Computed values

tetragonal Mg3TaPd4 (space group P4/mmm, no. 123), (110) slab, film thickness 6.2 Å; PBEsol; surface energy σ 1.57 J/m^2
orthorhombic Cs2PbBrI3 (space group Immm, no. 71), (100) slab, film thickness 8.8 Å; LDA (remark: doubtful: it includes the strain energy of another functional's geometry); surface energy σ 0.17 J/m^2
LiNd2O3H (space group Immm), (010) surface, 5.5 Å film; r²SCAN; surface energy σ 1.27 J/m^2
Ca2CdAs2 (space group Cmc21), (010) surface, 16.2 Å film; LDA (remark: doubtful: it includes the strain energy of another functional's geometry); surface energy σ 0.85 J/m^2
orthorhombic lutetium(III) telluride (space group Fddd, no. 70), (001) slab, film thickness 6.3 Å; HSE06; surface energy σ 0.41 J/m^2
Cd2STe (space group Pmc21), (010) surface, 15.0 Å film; Stillinger-Weber (force field); surface energy σ 0.56 J/m^2
orthorhombic Sr2GeN2 (space group Cmce, no. 64), (110) slab, film thickness 9.7 Å; PET-OMAD-S (machine-learned potential); surface energy σ 0.80 J/m^2
NbWMo (space group C2/m), (001) surface, 9.0 Å film; PET-MAD-S 1.6 (machine-learned potential); surface energy σ 3.15 J/m^2